Computed values

| Crystal | Symmetry | Case | Method | Remark | Result |
|---|---|---|---|---|---|
| KTlBr2 | P4/mmm, tetragonal | - | DFT (LDA) | - | enthalpy of mixing ΔH_mix from the Fm-3m end members KBr and TlBr -7.234 meV atom⁻¹ |
| BaSrHgP2 | Cmc21 | - | DFT (r2SCAN) | - | calculated band gap 0.7 eV |
| InAl5AsSb5 | P3m1, trigonal | 3 GPa | DFT (r2SCAN) | - | lowest zone-center optical phonon frequency (negative if imaginary) 31.17 cm^-1 |
| Sc2AlN3 | C2/m | +0.75% shear strain between [010] and [100] | hybrid DFT (HSE06) | - | calculated Eg (direct) 2.421 eV; strain energy per atom 0.259 meV atom⁻¹; shear stress τ 1.071 GPa |
| Ag2ZnVTe4 | I-4, tetragonal | - | hybrid DFT (HSE06) | - | calculated band gap 0.0 eV |
| Nb3Ta2Mo2 | R-3m, rhombohedral | - | DFT (r2SCAN) | - | density of states N(E) averaged over approximately EF ± 0.2 eV 0.941 states/eV per atom |
| Na4Ag2PSb | Amm2, orthorhombic | - | PET-OMat-S (machine-learned potential) | - | arithmetic mean of the Voigt and Reuss shear moduli 13.67 GPa; E_VRH 34.93 GPa; ν_VRH 0.278; longitudinal wave speed cL in a polycrystal 3.380 km/s; speed of sound (shear waves, polycrystal) 1.875 km/s; Debye temperature from elastic constants 213.8 K |
| Ge2ZnS2Te | P3m1 | on the lattice of Ge2SnS2Te | DFT (r2SCAN) | - | calculated band gap 0.6 eV |
| BaB2SiO6 | R-3 | - | PET-MAD-S 1.6 (machine-learned potential) | without LO-TO splitting | highest optical phonon frequency at Γ 1250 cm^-1 |
| PtCoO2 | R-3m, rhombohedral | under biaxial strain of +3% in the (10-10) plane | DFT (r2SCAN) | - | lowest zone-center optical phonon frequency (negative if imaginary) 156.4 cm^-1 |
| TiWS2Te2 | P-6m2 | +2% uniaxial strain along [11-20] | hybrid DFT (HSE06) | - | maximum site-projected spin moment 0.078 Bohr magnetons |
| Cd4ZnSe2Te3 | R3m, rhombohedral | - | PET-OMat-S (machine-learned potential) | - | arithmetic mean of the Voigt and Reuss shear moduli 14.54 GPa; E_VRH 38.70 GPa; elastic stiffness constant C11 58.37 GPa; elastic stiffness constant C12 27.45 GPa; elastic stiffness constant C13 25.45 GPa; elastic stiffness constant C33 70.67 GPa |